1. alpha-GeSe, nitrogen on the selenium site: DD-RSH-CAM d$_{NN}$(N–Ge) at q = +1 1.77 angstrom, off-center displacement of N (charge state +1) 0.53 angstrom, d$_{NN}$(N–Ge) at q = 0 1.86 angstrom, off-center displacement of N (charge state 0) 0.53 angstrom, d$_{NN}$(N–Ge) at q = -1 1.90 angstrom, off-center displacement of N (charge state -1) 0.51 angstrom